DFT results

Task: estimate the rev-vdW-DF2 result for Ge₅Si₃C₂(100) (space group Imm2) (7.2 Å thick film) (remark: doubtful: it includes the strain energy of another functional's geometry).
Answer: surface energy per unit area 1.05 J m-2

Q: What does AM05 give for a neutral Al vacancy in Ba2AlTe4 (space group P21/m) (28-atom cell) (remark: doubtful)?
A: The DOS near E_F (about ±0.4 eV) is 0.727 states/eV per atom.